Simulation summary

a PdNi(11-20) slab (space group No. 166) (film 4.0 angstroms in thickness) was studied in PBEsol, where its surface energy per unit area equals 2.15 J m-2.